Computed values

We ran rev-vdW-DF2 on orthorhombic GeS in Pnma and found that its energy relative to the Cmcm structure is -39.99 meV/atom.

We ran LDA on Co2FeAl in Fm-3m (remark: doubtful: it includes the strain energy of another functional's geometry) and found that its energy relative to the Cmcm structure is -27.30 meV/atom.

When cubic SrHfO3 in Pm-3m is calculated with LDA (remark: doubtful: it includes the strain energy of another functional's geometry), the energy relative to the Cmcm structure is 41.35 meV/atom.

We ran MACE-MPA-0 (machine-learned potential) on SnTe in F-43m (remark: doubtful: it includes the strain energy of another functional's geometry) and found that its energy relative to the Cmcm structure is 209.5 meV/atom.

When LiNbO3-type LiTaO3 is calculated with SevenNet-l3i5+D3(BJ) (machine-learned potential), the energy relative to the Cmcm structure is -201.8 meV/atom.

When cubic SrZrO3 is calculated with LDA (remark: doubtful: it includes the strain energy of another functional's geometry), the energy relative to the Cmcm structure is 57.91 meV/atom.

We ran MACE-MPA-0+D3(BJ) (machine-learned potential) on Ag2S in Cmcm (input structure in space group P21/c) and found that its energy relative to the Cmcm structure is 0.00 meV/atom.

We ran rVV10 on AuO2 in P4_2/mnm (remark: doubtful) and found that its energy relative to the Cmcm structure is -102.8 meV/atom.

We ran PBEsol on YSi in Pm-3m (remark: doubtful: it includes the strain energy of another functional's geometry) and found that its energy relative to the Cmcm structure is 443.7 meV/atom.

When epsilon-MoO3 is calculated with LDA, the energy relative to the Cmcm structure is -9.51 meV/atom.

When InI in Fm-3m is calculated with SCAN, the energy relative to the Cmcm structure is 38.24 meV/atom.

When ilmenite TiFeO3 in R-3 is calculated with PET-OMat-S (machine-learned potential), the energy relative to the Cmcm structure is -122.3 meV/atom.

When Ag2Se in Cmcm (started as Pnma) is calculated with WC (remark: doubtful: it includes the strain energy of another functional's geometry), the energy relative to the Cmcm structure is 0.56 meV/atom.

We ran PBEsol on cubic AgNbO3 and found that its energy relative to the Cmcm structure is 31.07 meV/atom.

We ran PET-OMat-S (machine-learned potential) on ZrH4 in C2/c (remark: doubtful: it includes the strain energy of another functional's geometry) and found that its energy relative to the Cmcm structure is 746.1 meV/atom.

We ran PBE+U on HCrO2 in Pmn21 (remark: not the ground state; doubtful: it includes the strain energy of another functional's geometry) and found that its energy relative to the Cmcm structure is -23.01 meV/atom.